With PET-MAD-S 1.6 (machine-learned potential), we obtain for triclinic Cu2TlAlS3Se [P1, triclinic] a shear modulus (Hill average) of 26.82 GPa, a Young's modulus (Hill average) of 71.28 GPa, a Poisson's ratio (Hill average) of 0.329, a longitudinal speed of sound in a polycrystal of 4.472 km/s, a transverse speed of sound in a polycrystal of 2.257 km/s and an elastic Debye temperature of 272.9 K.

Calculations on ScTaTi2P2 [I4mm] with PET-MAD-S 1.6 (machine-learned potential) yield a formation energy of -1.08 eV/atom.

With r2SCAN, we obtain for β-SrGeP2O8 (-1% axial strain in the [010] direction) a lattice constant a of 7.886 Å, a lattice constant b of 5.040 Å, a lattice constant c of 7.372 Å, a density of 3.981 g/cm³, a mean distance to the nearest neighbour of 1.645 Å and a shortest distance from Ge to its first shell of neighbours of 1.829 Å.

Calculations on orthorhombic zinc orthogermanate [Pbam, orthorhombic] with r2SCAN yield a density of 6.451 g/cm³, a mean distance to the nearest neighbour of 1.921 Å, a lattice constant a of 4.997 Å, a lattice constant b of 9.512 Å, a lattice constant c of 2.896 Å and a mean distance from the Ge site to its 6 nearest neighbours of 1.907 Å. As measured, Zn2GeO4 (R-3) has a density of 4.823 g/cm³.

Calculations on ScIn3Se6 [R3] (on the lattice of ScIn3S6) with PBEsol (remark: doubtful) yield a mean electronic relative permittivity of 11.75 and a long-wavelength refractive index (mean over directions) of 3.428.

With r2SCAN, we obtain for tetragonal BeTlAlSe4 [I-4, tetragonal] (remark: doubtful) a mean electronic relative permittivity of 7.475 and a long-wavelength refractive index (mean over directions) of 2.734.

With PBEsol, we obtain for rhombohedral LaSc3O6 [R3, rhombohedral] a computed smallest direct gap of 4.323 eV.

With PBEsol, we obtain for orthorhombic Al3As2Sb [Imm2, orthorhombic] a transverse speed of sound in a polycrystal of 3.008 km/s and an elastic Debye temperature of 341.7 K.